First-principles data

- Ge–H bond rupture by F⁻(aq) in the Ge model cluster Ge(GeH3)2(OH)–H, 3 further explicit waters, etchant at 1 mol/L, direct path with no adduct: ωB97M-V/SMD//B3LYP-D4 (remark: this method missed its lab check; no saddle was found, so a constrained structure stands in for it) free energy of activation for step 1 (Ge-H bond rupture with Ge-F bond formation) relative to the separate reactants at 25 °C 145.5 kJ/mol
- the aqueous oxidation of the Si-Si bond of SiH2(OH)-SiH2F (a cluster model of silicon) by H2O2, 3 further explicit waters, etchant at 1 mol/L, multistep oxidation: r²SCAN-D4/SMD//B3LYP-D4 (remark: this method missed its lab check; in ωB97M-V/SMD it lies below a neighboring minimum, so is no barrier from that side) Gibbs free energy of the first transition state (Si-O bond formation and H transfer) relative to the separated reactants at 25 °C 17.6 kJ/mol